DFT results

RPBE on r2SCAN geometries run on Si(100)-(2×1), with one H on each dimer atom, then modified (H replaced by Cl: 1.7 per nm²), recoil ejection of Cl from the surface, kick along the outward normal to the Cl atom, which has 1 Cl-Si bond to the surface and is outermost, 1.18 nm² cell at 0 K (remark: the same calculation in r2SCAN missed its lab check on differences between elements' cohesive energies) finished: E_removal (neutral Cl to infinite separation, unrelaxed) = 3.90 eV